Simulation summary

| formula | space group | method | E$_{form}$ [eV atom⁻¹] |
|---|---|---|---|
| AgHg2AsBr2 | P21 | DFT (r2SCAN) | -0.34 |